Computed values

DD-r2SCAN run on 4H-SiC (space group P63mc), Zn on Si's site, on the hexagonal site of Si, net spin 1 μB at charge -1 and 0 μB at charge -2 (remark: such values missed their lab check) finished: full width at half maximum of the emission band at 0 K for electron capture at charge -1 = 0.40 eV, PL FWHM (0 K, hole capture, initial charge -2) = 0.34 eV
HSE06 on r2SCAN+rVV10 geometries run on bilayer of GaSe-type In2SeTe (Se-In-In-Te from the bottom) in AbbA CbbC stacking, stacking listed bottom to top, anions in uppercase (remark: not checked against measurements) finished: calculated band-gap energy = 1.50 eV
rev-vdW-DF2//r2SCAN+rVV10 run on Si0.5Ge0.5(100)(2×1) with one H per dimer atom, etch step H(g) → H (on its neighbour Si), with the surface's Ge-Si parted (the first reaction of H• near the Ge-Si back bond of (*Si)2GeH2; once the site has reacted with 1 H2), near the site: one Si atom starts bonded to Si at 2.36, Ge at 2.38, Ge at 2.39, Ge at 2.40 Å, 1.22 nm² cell (remark: not checked against measurements; its electronic state is in doubt; one random arrangement of the alloy) finished: E(product) − E(separated reactants) = -1.19 eV
ωB97M-V//ωB97X-D3(BJ) run on gaseous La(NCO)3, name: tris(isocyanato)lanthanum finished: energy of the relaxed cation relative to the cation at the neutral geometry = -0.89 eV, E(anion, optimized) − E(anion, neutral geometry) = -0.12 eV
r2SCAN meta-GGA run on amorphous indium gallium zinc oxide with an atomic ratio of In:Ga:Zn = 1:2:1, O atom (bonded to 2 Ga and 1 Zn; 3.09 Å from the defect) at interstitial H (charge -1; as H on metal; nearest metals Zn at 1.6 Å, Ga at 1.9 Å, Ga at 3.0 Å, Ga at 3.1 Å and Ga at 3.2 Å) (remark: such values missed their lab check; a learned potential made the glass; usually not the lowest form at this charge; the sign means little, as η is near 1) finished: ¹⁷O quadrupole coupling constant (C_Q) = 5.06 MHz, quadrupolar asymmetry = 0.96
rev-vdW-DF2//r2SCAN+rVV10 run on OH-functionalized amorphous SiO2 (4.1 groups/nm²), reaction O-H* + O-GeMe3* → (O)2GeMe2* + CH4 (later ligand exchange; following O-H* + GeMe4 → O-GeMe3* + CH4; the grafted Ge is bonded to one O of the surface), 1.45 nm² surface cell (remark: not checked against measurements; one patch of a glass that a learned potential made) finished: reaction energy to the separated products = -0.19 eV, ΔE to the adsorbed products (before desorption) = -0.30 eV, desorption energy of the gas-phase product = 0.11 eV
HSE06 on r2SCAN+rVV10 geometries run on parallel-aligned van der Waals bilayer of WSi2N4 with an AbBcBbA bottom layer and a BcCaCcB top layer, under -2% biaxial strain, stacking listed bottom to top, anions in uppercase (remark: not checked against measurements) finished: calculated band-gap energy = 3.27 eV
DD-PBE0 + transition-state theory with r2SCAN prefactors run on interstitial H in amorphous In2O3 (in cells of 150 atoms), 150-atom model no. 4 (remark: a learned potential made the glass; the activation energy is too high, to judge by measurements on In-Ga-Zn oxides) finished: lg(D / cm² s⁻¹) at 100 °C for q = +1 = -17.7, lg(D / cm² s⁻¹) at 200 °C for q = +1 = -14.2, lg(D / cm² s⁻¹) at 300 °C for q = +1 = -12.0, lg(D / cm² s⁻¹) at 400 °C for q = +1 = -10.5
B3LYP-D4/C-PCM with no outer waters run on aqueous-phase [Ce(C5H7O2)2(H2O)4]+, square antiprismatic, doublet, ligand bound by 4 carbonyl O; ligand, in any protonation state: acetylacetonate finished: length of the O–H bond to the most positive H atom = 0.970 angstrom, ZPE = 826.4 kJ/mol, CN(Ce) = 8
DFT (PBEsol) run on Ba-substituted perovskite SrTiO3 (4 Ba on Sr sites per 8 formula units), one quasi-random cell, (110) film clamped to the lattice of SrRuO3, space group Cc, pseudocubic axes a ≤ b, single domain at 0 K and fixed strain (remark: the same calculation in r2SCAN+rVV10 missed its lab check; functionals disagree over twofold along one direction; functionals give different space groups; for one orientation of the dopants; the cell is polar, so this may be a frozen ferroelectric's response; omits the quantum motion that keeps real SrTiO3 non-polar) finished: minimum eigenvalue of the total (electronic + ionic) dielectric tensor = 69.1, middle eigenvalue of the static dielectric tensor = 96.9, largest eigenvalue of the static dielectric tensor = 540
DFT (PBEsol) run on Ge(100)-(2×1)-H phase with all dimers doubly occupied as H–Ge–Ge–H, band of the C-H stretch of CH3 bonded to N (the higher in wavenumber of 2 such; one mode per cell) at the reacting site after the step Ge-H* + Hf(NEtMe)4 → Ge-NEtMe* + HfH(NEtMe)3, 1.3 nm² supercell (remark: not checked against measurements; the product may have lower forms; rough, from few k-points) finished: IR intensity per cell summed over both in-plane directions = 15 km/mol
r2SCAN on HSE06 geometries run on diamond (C), nitrogen-magnesium pair (N_C–Mg_C), charge +1, spin 1, about C3v symmetry, nucleus: C with 4 C at 1.49 to 1.56 Å, 1.49 Å from the atom with the most spin, mean of 6 alike (remark: in a test radical the isotropic part was over 25% off the all-electron value) finished: isotropic ¹³C hyperfine coupling constant = -5.99 MHz, axial component b of the carbon-13 hyperfine tensor (A∥ = a + 2b) = 1.44 MHz
rev-vdW-DF2 run on Ti(CH3) adsorbate on the Si/Ti-terminated Ti5Si3(0001) facet (remark: the program warned about an electronic state) finished: change in work function due to adsorption of one adsorbate per 1.44 nm² = -0.36 eV, highest unscaled harmonic adsorbate frequency ω_max = 2913 cm-1
r2SCAN+rVV10//rev-vdW-DF2 run on the reaction RuCp2(g) + 15/4 Al(CH3)3(g) → RuAl(s) + 11/4 AlCp(g) + 15/2 CH4(g) (remark: this method missed its lab check, putting depositions too far uphill) finished: ΔE_elec of reaction = -1.61 eV, ΔG_rxn (200 °C, each gas at 1 bar) = -3.91 eV, ΔG_rxn (300 °C, each gas at 1 bar) = -4.39 eV, ΔG_rxn (400 °C, each gas at 1 bar) = -4.84 eV
rev-vdW-DF2//r2SCAN+rVV10 run on CdF2(111), reaction Cd* + 2 F* + CH3OH(g) → Cd vacancy + CdF(OCH3)(g) + HF(g) at a top Cd atom (originally bonded to 7 F), 1.50 nm² cell (remark: r2SCAN+rVV10 missed its lab check on which materials etch) finished: ΔE_rxn per atom removed (overall reaction) = 4.13 eV
r2SCAN meta-GGA run on amorphous Ga-Zn-O with Ga:Zn = 2:1, Ga atom (with a share of the trapped electrons; neighbours O at 1.88, 1.94, 2.11 and 2.24 Å; nearest metal Ga at 2.46 Å; 1.87 Å from the defect) at an O vacancy (charge 0; the missing O was bonded to 3 Ga; nearest metals Ga at 1.5 Å, Ga at 1.9 Å, Ga at 2.2 Å, Ga at 3.1 Å and Zn at 3.4 Å) (remark: not checked against measurements; a learned potential made the glass; includes a lasting rearrangement of the glass; with the core hole its sign may differ) finished: initial-state Ga 1s binding energy relative to the average for gallium in the defect-free film = 0.03 eV, Ga 1s binding energy shift in the initial-state approximation, relative to the same atom without the defect = -0.13 eV
HSE06 hybrid DFT run on BiSbTe3 (space group P2/m), substitutional nickel impurity at the bismuth site, chemically ordered alloy finished: closest nickel–tellurium distance, charge state -1 = 2.76 angstrom, magnitude of the Ni displacement from its lattice site for defect charge -1 = 0.21 angstrom, closest nickel–tellurium distance, charge state -2 = 2.54 angstrom, magnitude of the Ni displacement from its lattice site for defect charge -2 = 0.84 angstrom
r2SCAN+rVV10 run on layered h-Al0.67Sc0.33N (constrained flat) doped with 4.17 cat.% Si and with C on 4.17% of the anion sites, no applied stress, one SQS realization with cell contents Al30Sc16Si2C2N46 finished: volume per cation = 21.83 Å³, unit-cell c/a ratio = 1.262
DFT (PBEsol) run on wurtzite GaN with Cr on 25% of the cation sites, stress-free, one quasi-random Ga36Cr12N48 cell (remark: not checked against measurements) finished: lattice constant a = 3.185 angstrom, unit-cell dimension along the c axis = 5.171 angstrom
LAK on r2SCAN geometries run on amorphous indium gallium zinc oxide with an atomic ratio of In:Ga:Zn = 2:1:1, In atom (neighbours O at 2.07, 2.09, 2.15, 2.17 and 2.24 Å; nearest metal Ga at 3.14 Å; 3.64 Å from the defect) at an O vacancy (charge +2; the missing O was bonded to 2 Ga and 1 Zn; nearest metals Ga at 1.8 Å, Zn at 1.9 Å, Ga at 2.7 Å, Ga at 2.7 Å and Ga at 3.4 Å) (remark: such values missed their lab check, which had only other elements; a learned potential made the glass) finished: ¹¹⁵In C_Q = -162 MHz, quadrupolar asymmetry = 0.61
RPBE-D3//r2SCAN+rVV10 run on InMe3 adsorbed on hydroxylated tetragonal SrTiO3(001), SrO-ended, with 3.3 OH that bridge two Sr and 3.3 lattice OH per nm², coverage 0.83 × 10¹⁴ cm⁻², molecular state (remark: not checked against measurements; the real surface's reconstruction is left out; the surface is metastable, as it has a lower form; a bond of the surface opens) finished: E_ads (negative for stable adsorption) = -1.31 eV
r2SCAN meta-GGA run on amorphous Ru80P20 with one added Re atom, largest-void insertion with ionic relaxation, mean of the per-site values (remark: a learned potential made the glass) finished: QTAIM charge of Re at the saddle point of the hop with the smallest migration barrier = 0.46 e, atoms-in-molecules (AIM) volume of Re at the saddle of the easiest diffusion jump = 14.2 Å³, magnetic moment of Re at the saddle point of the lowest-barrier hop = 0 μB, distance from Re to its nearest atom at the easiest hop's saddle = 2.38 angstrom
r2SCAN on HSE06 geometries run on rutile TiO2 (space group P42/mnm), substitutional osmium impurity at the titanium site, charge +1, spin 3/2, about D2h symmetry, nucleus: O with 3 Ti at 1.89 to 2.01 Å, 4.61 Å from the atom with the most spin, mean of 4 alike (remark: in a test radical the isotropic part was over 25% off the all-electron value) finished: Fermi contact hyperfine coupling a_iso of ¹⁷O = -0.28 MHz, ¹⁷O dipolar hyperfine coupling T (A∥ = a_iso + 2T) = -0.20 MHz
HSE06 ΔSCF on r2SCAN geometries run on CdTe, phosphorus-silver pair (P_Te–Ag_Cd), charge +2, atom: Ag with 1 P at 2.33 Å and 1 Te at 2.59 Å, part of the defect (remark: such values missed their lab check, which had only other elements) finished: Ag 3d core-level shift with respect to Ag_Cd in the -1 charge state = 1.45 eV
r2SCAN+rVV10 run on a shorted capacitor of polar (Pca21) Hf0.5Zr0.5O2 (001) between Pd(110) electrodes, 8 cation planes thick, ordered alloy, fcc Pd strained to fit the film, abrupt single-domain model, polarization counted from cubic fluorite, polarized from bottom to top, with one O moved from the film's outermost layer into the electrode at the top interface, one per 79 Å², neutral cell, planes counted from the interface that the polarization points away from (remark: not checked against measurements; an electrode reconstructed; the defect may be spread over several sites) finished: band shift due to the defect at cation plane 1, relative to EF = -0.17 eV, band shift due to the defect at cation plane 2, relative to EF = -0.24 eV, band shift due to the defect at cation plane 3, relative to EF = -0.33 eV, band shift due to the defect at cation plane 4, relative to EF = -0.41 eV, band shift due to the defect at cation plane 5, relative to EF = -0.48 eV, band shift due to the defect at cation plane 6, relative to EF = -0.53 eV
r2SCAN meta-GGA run on Nb2N (space group P-31m), oxygen hopping between interstitial positions, O surrounded by 4 Nb and 3 N at the rate-determining saddle point for three-dimensional diffusion finished: q_Bader(O) = -1.24 e, volume of the O atom's Bader basin = 8.8 Å³
PBEsol on rescaled r2SCAN geometries run on Al3Zr (space group I4/mmm), free-standing 0.94 nm diameter [100] nanowire, D0_23, 16-atom axial repeat (Al12Zr4) (remark: its moments gain little, and may vanish with more k-points) finished: g(EF), electronic density of states per atom at the Fermi level = 1.07 states/(eV atom)
optB88-vdW//rev-vdW-DF2 run on dissociation of adsorbed CH2OH into adsorbed CHOH and H on Si/Ti-terminated C54 TiSi2(131) (a < b < c setting) (remark: the same calculation in rev-vdW-DF2 missed its lab check) finished: transition-state energy relative to the adsorbed reactant = 0.98 eV
r2SCAN-D4/SMD//B3LYP-D4 run on aqueous-phase Si–Ge bond scission by HF + H3O⁺ in the SiGe model cluster SiH(GeH3)2-GeH3, with 3 extra waters treated explicitly, 1 mol L⁻¹ preassembled etchant, direct pathway involving no adduct (remark: this method missed its lab check) finished: reactant-complex free energy at 25 °C, referenced to the free reactants = 32.6 kJ/mol, free-energy barrier from the separated reactants at 25 °C for forming Si–F and breaking Si–Ge with 3 H transfers = 138.6 kJ/mol, free energy of the product complex with respect to the isolated reactants at 25 °C = -19.3 kJ/mol
ωB97M-V/SMD//B3LYP-D4 with 12 explicit outer waters run on reaction [Sn(OH)6]²⁻ + C6H8O7 ⇌ [Sn(C6H5O7)(OH)3]²⁻ + 3 H2O in aqueous solution, ligand, in any protonation state: citrate (remark: not checked against measurements, and ωB97M-V/SMD's mean absolute error on binding constants is 2.5 log units) finished: logarithm of the equilibrium constant (log_10 K) at 25 °C = 16.2, ΔG° of reaction at 25 °C = -92.7 kJ/mol
RPBE run on P diffusion along the coincidence interface of Ru(0001) with Ti-terminated TiN(111), matched at 16:13 surface cells, rotated by 13.9°, TiN strained by 0.3% and 0.3% (remark: the same calculation in r2SCAN missed its lab check; an idealized interface) finished: activation enthalpy of diffusion in the [2-1-10] direction, including any defect formation enthalpy = 3.36 eV, activation enthalpy of diffusion in the [01-10] direction, including any defect formation enthalpy = 3.36 eV, activation energy in the easiest direction minus the bulk value = 0.00 eV, segregation-corrected activation energy difference, Qgb + E_seg − Q_bulk (easiest direction) = -1.30 eV
r2SCAN+rVV10 run on layered hexagonal (held flat) AlN with Li on 12.5% of the cation sites and V on 12.5% of the cation sites, stress-free, one quasi-random Al36Li6V6N48 cell finished: volume per cation = 19.68 Å³, unit-cell c/a ratio = 1.259